DFT results

| Compound | Symmetry | System | Theory | Remark | Result |
|---|---|---|---|---|---|
| Hg4SeTe3 | Amm2 | - | r²SCAN | - | volume 34 Å³/atom |
| MgZn<sub>2</sub>Se<sub>2</sub>Te | Imm2, #44 | - | r²SCAN | - | volume 26 Å³/atom |
| RbReCl<sub>6</sub> | R-3, #148 | - | PET-OMat-S (machine-learned potential) | - | bulk elastic modulus 7 GPa |
| MnFe<sub>2</sub> | Cmcm, #63 | +2.4% biaxial strain in the (100) plane | MEAM (force field) | without LO-TO splitting | top zone-centre optical mode 226 1/cm |